Computed values

According to DFT (r2SCAN), InTiS2 [C2/m] has an unscreened Drude plasma frequency ħω_p of 4.06 eV, a minimum unscreened ħω_p over polarizations of 1.93 eV, a first (lowest) plasmon energy of 7.67 eV, an αs (opaque sample) of 52 %, a luminous transmittance of a 10 nm thick film of 42 % and a hyperbolic bandwidth of 0.04 eV.
According to DFT (r2SCAN), MgRh2Al3 [Cmcm] has an unscreened Drude plasma frequency ħω_p of 6.18 eV, a minimum unscreened ħω_p over polarizations of 5.28 eV, a first (lowest) plasmon energy of 16.75 eV, a Q_LSP (−ε′/ε″) at 633 nm of 0.69, an αs (opaque sample) of 38 % and a luminous transmittance of a 10 nm thick film of 56 %.